DFT results

[GFN1-xTB (tight binding)] trigonal W3NbS7Se (P3m1), Sb_{S} (site 5 of 7), doped with 4.76% antimony: density of states within about 0.4 eV of the Fermi level = 0.394 states/eV per atom
[AM05] tetragonal TiMoPd2Si4 (P4/mmm), Au_{Pd} (next to 2 Pd, 8 Si and 4 Ti), 1/8 substitution: density of states within about 0.4 eV of the Fermi level = 0.482 states/eV per atom
[DFT-PBEsol] CsCl-type ScAl: density of states within about 0.4 eV of the Fermi level = 0.490 states/eV per atom
[WC] Pt4SSe3Te4 (P3m1): density of states within about 0.4 eV of the Fermi level = 0.349 states/eV per atom
[rSCAN] hexagonal Y3ScB8 (P6/mmm): density of states within about 0.4 eV of the Fermi level = 0.294 states/eV per atom
[revPBE] hexagonal BaPtSb (P-6m2), Pb_{Sb}, 1/8 substitution (remark: doubtful): density of states within about 0.4 eV of the Fermi level = 0.585 states/eV per atom
[TPSS] orthorhombic Ta5Si3 (Fmmm): density of states within about 0.4 eV of the Fermi level = 0.371 states/eV per atom
[DFT-PBEsol] rhombohedral Hf2Zr2C3N (R-3m), C_{i} (q = 0), supercell size: 32 atoms: density of states within about 0.4 eV of the Fermi level = 0.211 states/eV per atom
[DFT-PBE] orthorhombic Ta2CN (Pmma), O_{N}, 1/8 substitution: density of states within about 0.4 eV of the Fermi level = 0.417 states/eV per atom
[DFT-r2SCAN] CuPt-ordered GaAs0.5Sb0.5, Vac_{As} (q = 0), supercell size: 28 atoms: density of states within about 0.4 eV of the Fermi level = 0.214 states/eV per atom
[DFT-r2SCAN] orthorhombic TiVO4 (Cmmm), neutral vanadium antisite on the Ti site, supercell size: 24 atoms: density of states within about 0.4 eV of the Fermi level = 0.392 states/eV per atom, spin polarisation near the Fermi level = 99.35 %, net spin moment of the cell = 5 μB, largest spin moment on one atom = 0.852 μB
[DFT-PBEsol] monoclinic ordered CuAl0.5In0.5SnO4 (C2/m): density of states within about 0.4 eV of the Fermi level = 0.228 states/eV per atom, spin polarisation near the Fermi level = -34.32 %, largest spin moment on one atom = 0.205 μB, energy of mixing from CuInSnO4 and CuAlSnO4 in the Imma structure = 7.012 meV/atom
[DFT-r2SCAN] trigonal Hf2TiC3 (P-3m1), N_{i} (q = 0), supercell size: 24 atoms: density of states within about 0.4 eV of the Fermi level = 0.181 states/eV per atom
[DFT-PBEsol] Y-123 (YBa2Cu3O7) (remark: doubtful): density of states within about 0.4 eV of the Fermi level = 0.384 states/eV per atom
[DFT-PBEsol] CrB-type WB, C_{i} (q = 0), supercell size: 28 atoms: density of states within about 0.4 eV of the Fermi level = 0.371 states/eV per atom
[revTPSS] oP10-FeB4 (remark: doubtful): density of states within about 0.4 eV of the Fermi level = 0.284 states/eV per atom
[DFT-PBE] orthorhombic Co2NiAgAl4 (Pmmm): density of states within about 0.4 eV of the Fermi level = 0.455 states/eV per atom, spin polarisation near the Fermi level = -0.11 %, largest spin moment on one atom = 0.516 μB
[DFT (LDA)] cubic NbV (Pm-3m): density of states within about 0.4 eV of the Fermi level = 1.540 states/eV per atom
[DFT-PBE] Nb2TiMoN4 (P-3m1): density of states within about 0.4 eV of the Fermi level = 0.494 states/eV per atom
[DFT-PBEsol] cubic LiAg2Ga (Fm-3m), Cd_{Ag}, 1/16 substitution: density of states within about 0.4 eV of the Fermi level = 0.266 states/eV per atom
[DFT-PBEsol] tetragonal ThCo2Si2 (I4/mmm), Al_{Si}, 1/10 substitution: density of states within about 0.4 eV of the Fermi level = 0.778 states/eV per atom, net spin moment of the cell = 3.966 μB, largest spin moment on one atom = 0.425 μB
[DFT (LDA)] rock-salt YAs (Fm-3m), Y_{i} (q = 0), supercell size: 32 atoms: density of states within about 0.4 eV of the Fermi level = 0.214 states/eV per atom
[AM05] monoclinic ordered Ga0.8Al0.2Bi (Cm), Ge_{Ga} (site 1 of 2), 1/12 substitution: density of states within about 0.4 eV of the Fermi level = 0.126 states/eV per atom
[DFT (LDA)] cubic Zr3TaC4 (Pm-3m): density of states within about 0.4 eV of the Fermi level = 0.225 states/eV per atom
[DFT-PBEsol] trigonal ordered In0.5Al0.5As0.5Sb0.5 (P3m1): density of states within about 0.4 eV of the Fermi level = 0.060 states/eV per atom
[DFT-PBEsol] D03 TaW3: density of states within about 0.4 eV of the Fermi level = 0.400 states/eV per atom
[DFT-PBE] tetragonal CoNiSi4 (P4/mmm), Vac_{Co} (q = 0), supercell size: 24 atoms: density of states within about 0.4 eV of the Fermi level = 0.230 states/eV per atom
[LDA (VWN)] Zr2CSn MAX phase, Ge_{Sn}, doped with 25% germanium: density of states within about 0.4 eV of the Fermi level = 0.381 states/eV per atom
[DFT (LDA)] tetragonal KLaFeTaO6 (P4mm) (remark: not the ground state): density of states within about 0.4 eV of the Fermi level = 0.322 states/eV per atom, spin polarisation near the Fermi level = -50.54 %, largest spin moment on one atom = 2.376 μB
[r²SCAN+rVV10] rhombohedral IrCoSi4 (R-3m): density of states within about 0.4 eV of the Fermi level = 0.309 states/eV per atom
[DFT-PBEsol] tetragonal Cu2TlTe2 (I4/mmm), Cu_{i} (q = 0), supercell size: 25 atoms: density of states within about 0.4 eV of the Fermi level = 0.330 states/eV per atom
[DFT-PBEsol] Ta3Hf2C5 (I4/mmm): density of states within about 0.4 eV of the Fermi level = 0.276 states/eV per atom